Computed values

- polar orthorhombic (Pca21) HfO2 with Al on 6.25% of the cation sites and compensating vacancies on 1.56% of the O sites, (001) film, -1% biaxial strain, Hf30Al2O63 SQS cell, homogeneous polarization switching via Pbcm with O crossing the cation planes: r2SCAN (remark: not checked against measurements) polarization switching barrier 162.0 meV per formula unit, energy difference between the reversed and initial states at fixed dopant positions 14.2 meV per formula unit, Ps along c (ΔP/2) 72.5 μC cm⁻²
- wurtzite GaN doped with 33.3% In on the cation sites, (0001) film, in-plane biaxial strain 0%, a single quasi-random Ga32In16N48 configuration, best (lowest) unconstrained path found for reversing P in 48 f.u.: HSE06 on r2SCAN+rVV10 geometries (remark: not checked against measurements) polarization switching barrier 101.2 meV per formula unit
- wurtzite AlN co-doped with Ca (8.33% of cation sites) and Hf (8.33% of cation sites), stress-free, single Al40Ca4Hf4N48 special quasirandom structure, lowest-barrier path found without constraints for polarization reversal in 48 formula units: r2SCAN+rVV10 (remark: not checked against measurements) polarization switching barrier 72.8 meV per formula unit
- Ga–Sc co-doped polar o-phase Hf0.5Zr0.5O2 (Pca2_1) with Ga on 6.25% and Sc on 6.25% of cation sites, compensated by vacancies on 3.12% of O sites, stress-free, single Hf14Zr14Ga2Sc2O62 special quasirandom structure, lowest-barrier path found without constraints for polarization reversal in 32 formula units: HSE06 on r2SCAN+rVV10 geometries (remark: not checked against measurements; a more distorted form of the stress-free polar phase is lower) polarization switching barrier 32.4 meV per formula unit
- wurtzite AlN doped with 8.33% La on the cation sites, stress-free, single Al44La4N48 special quasirandom structure, lowest-barrier path found without constraints for polarization reversal in 48 formula units: r2SCAN+rVV10 (remark: not checked against measurements) polarization switching barrier 55.9 meV per formula unit
- polar orthorhombic (Pca21) HfO2 with Ti on 6.25% of the cation sites, (001) film at -1% biaxial strain, one quasi-random Hf30Ti2O64 cell, uniform polarization reversal with oxygen crossing the cation planes, through Pbcm: PBEsol (remark: not checked against measurements) polarization switching barrier 148.4 meV per formula unit, energy difference between the reversed and initial states at fixed dopant positions 0.1 meV per formula unit, Ps along c (ΔP/2) 67.1 μC cm⁻²
- wurtzite AlN doped with 33.3% Sc on the cation sites, (0001) film, in-plane biaxial strain -3%, a single quasi-random Al32Sc16N48 configuration, best (lowest) unconstrained path found for reversing P in 48 f.u.: PBEsol (remark: not checked against measurements) polarization switching barrier 69.0 meV per formula unit
- polar orthorhombic (Pca21) ZrO2 with Gd on 12.5% of the cation sites and Nb on 12.5% of the cation sites, stress-free boundary conditions, one quasirandom Zr24Gd4Nb4O64 simulation cell, whole-cell polarization switching that swaps polar and spacer layers: PBEsol (remark: not checked against measurements) polarization switching barrier 20.9 meV per formula unit, energy difference between the reversed and initial states at fixed dopant positions -7.1 meV per formula unit, Ps along c (ΔP/2) 52.3 μC cm⁻²
- wurtzite Ga0.75Sc0.25N doped with 16.7% Lu on the cation sites, stress-free, single Ga28Sc12Lu8N48 special quasirandom structure, lowest-barrier path found without constraints for polarization reversal in 48 formula units: HSE06 on r2SCAN+rVV10 geometries (remark: not checked against measurements) polarization switching barrier 63.3 meV per formula unit
- wurtzite AlN with In on 16.7% of the cation sites, (0001) film at +1% biaxial strain, one quasi-random Al40In8N48 cell, lowest unconstrained path found for polarization reversal in 48 formula units: HSE06 on r2SCAN+rVV10 geometries (remark: not checked against measurements) polarization switching barrier 89.1 meV per formula unit
- o-HfO2 (Pca2₁, polar), (101)-oriented film under +1% epitaxial (biaxial) strain, coherent switching by the shift-across (SA) path through Pbcm: LDA (remark: not checked against measurements) polarization switching barrier 185.7 meV per formula unit, Ps along c (ΔP/2) 68.4 μC cm⁻²
- polar orthorhombic (Pca21) ZrO2 with Ba on 3.12% of the cation sites and compensating vacancies on 1.56% of the O sites, uniform switching with polar-spacer interchange, (001) film, ε_biax = +1%, one quasirandom Zr31BaO63 cell: PBEsol (remark: not checked against measurements) polarization switching barrier 31.9 meV per formula unit, energy difference between the reversed and initial states at fixed dopant positions 22.3 meV per formula unit, Ps along c (ΔP/2) 45.7 μC cm⁻²
- polar orthorhombic (Pca21) Hf0.5Zr0.5O2 with Mg on 3.12% of the cation sites and compensating vacancies on 1.56% of the O sites, (111) film, +3% biaxial strain, Zr16Hf15MgO63 SQS cell, homogeneous polarization switching via Pbcm with O crossing the cation planes: r2SCAN+rVV10 (remark: not checked against measurements) polarization switching barrier 161.4 meV per formula unit, energy difference between the reversed and initial states at fixed dopant positions -3.6 meV per formula unit, Ps along c (ΔP/2) 73.5 μC cm⁻², out-of-plane Ps 41.3 μC cm⁻²
- wurtzite Zn0.67Mg0.33O with Ga on 12.5% of the cation sites and compensating vacancies on 6.25% of the cation sites, stress-free, one quasi-random Zn23Mg16Ga6O48 cell, uniform polarization reversal through the layered hexagonal structure: r2SCAN+rVV10 (remark: not checked against measurements) polarization switching barrier 26.0 meV per formula unit, energy difference between the reversed and initial states at fixed dopant positions 17.5 meV per formula unit
- HfO2 (polar orthorhombic, No. 29) doped with V on 12.5% of cation sites and N on 6.25% of anion sites, stress-free, single Hf28V4O60N4 special quasirandom structure, lowest-barrier path found without constraints for polarization reversal in 32 formula units: LDA (remark: not checked against measurements) polarization switching barrier 57.8 meV per formula unit
- HfO2 (polar orthorhombic, No. 29) doped with La on 12.5% of cation sites and F on 6.25% of anion sites, stress-free boundary conditions, one quasirandom Hf28La4O60F4 simulation cell, whole-cell polarization switching that swaps polar and spacer layers: HSE06 on r2SCAN+rVV10 geometries (remark: not checked against measurements; may be too low, as this method's own top may lie elsewhere; another path to the same state is lower) polarization switching barrier 55.8 meV per formula unit